r²SCAN+U run on V2W3O14 [Pmmn] finished: theoretical band gap Eg = 1.53 eV
r2SCAN run on ScTiRuRh [P4mm] finished: formation energy per atom = -0.88 eV atom⁻¹